Calculated properties

GGA-PBEsol gives CuAuAgIn2 (P3m1) a density of states within about 0.2 eV of the Fermi level of 0.267 states/eV per atom.
HSE06 predicts that YCu2Ga3 (P6/mmm) has a density of states within about 0.2 eV of the Fermi level of 0.224 states/eV per atom.